DFT-r2SCAN gives half-Heusler LiInGe a VRH Poisson's ratio of 0.179, a polycrystalline longitudinal elastic wave velocity vl of 4.557 km s⁻¹, a transverse wave speed cT in a polycrystalline solid of 2.850 km s⁻¹ and an elastic Debye temperature θD of 338.6 K. DFT-HSE06 gives MgPd6Ga (P4/mmm) a VRH Poisson's ratio of 0.382.